DFT results

Mg2Sc2N2SO (space group I4/mmm) was studied in OFR2 (remark: doubtful: the cell and its end members may not have kept one structure), where its energy of mixing from MgScNO and MgScNS in the P4/mmm structure equals 49.14 meV/atom.